Simulation summary

low-density amorphous InGaZnO4 (5.53 g/cm³), Ga atom (bonded to 4 O; 3.71 Å from the defect) at interstitial H (charge +1; as a hydroxyl; nearest metals Zn at 2.6 Å, In at 2.7 Å, In at 2.8 Å, Ga at 3.2 Å and Ga at 3.2 Å) by r2SCAN meta-GGA (remark: such values missed their lab check; a learned potential made the glass; includes a lasting rearrangement of the glass) → ⁷¹Ga NMR quadrupolar coupling parameter C_Q 14.8 MHz, asymmetry parameter η of the electric field gradient tensor 0.22